According to r2SCAN meta-GGA, an In atom (bonded to 6 O at 2.14 to 2.28 Å) (the higher in coupling of 2 such) in amorphous In-Zn oxide (In:Zn = 2:1) (defect-free, quenched sample 6) (remark: such values missed their lab check, which had only other elements; a learned potential made the glass) has a C_Q (e²qQ/h) of ¹¹⁵In of 187 MHz and an electric field gradient asymmetry parameter of 0.41.
According to r2SCAN meta-GGA, an In atom (with a share of the trapped electrons; neighbours O at 2.15, 2.18, 2.20 and 2.47 Å; nearest metal Ga at 2.70 Å; 2.86 Å from the defect) at interstitial H (charge -1; as a hydroxyl; nearest metals Ga at 2.3 Å, Ga at 2.5 Å, In at 2.6 Å, Ga at 2.6 Å and In at 2.9 Å) in amorphous InGaO_x (In/Ga = 1/1) (remark: such values missed their lab check, which had only other elements; a learned potential made the glass; metals trap two of the electrons, and in HSE06 such forms are almost never as stable as charge +1; includes a lasting rearrangement of the glass; the sign means little, as η is near 1) has a C_Q (e²qQ/h) of ¹¹⁵In of 230 MHz and an electric field gradient asymmetry parameter of 0.92.
According to LAK on r2SCAN geometries, an In atom (bonded to 6 O; 3.78 Å from the defect) at interstitial H (charge -1; as a hydroxyl; nearest metals Ga at 2.5 Å, In at 2.6 Å, In at 2.7 Å, Ga at 2.8 Å and In at 3.5 Å) in amorphous In-Ga oxide (In:Ga = 2:1) (remark: such values missed their lab check, which had only other elements; a learned potential made the glass; it may ionize in a larger cell; metals trap two of the electrons, and in HSE06 such forms are almost never as stable as charge +1) has a C_Q (e²qQ/h) of ¹¹⁵In of -159 MHz.
According to HSE06 on r2SCAN geometries, an In atom (bonded to 6 O; 3.19 Å from the defect) at an O vacancy holding one H (charge -1; as H on metal; the missing O was bonded to 4 In; nearest metals In at 1.7 Å, In at 2.3 Å, In at 2.4 Å, In at 2.7 Å and In at 3.2 Å) in amorphous InGaO_x (In/Ga = 3/1) (remark: such values missed their lab check, which had only other elements; a learned potential made the glass; it may ionize in a larger cell; metals trap two of the electrons, and in HSE06 such forms are almost never as stable as charge +1) has a C_Q (e²qQ/h) of ¹¹⁵In of -238 MHz.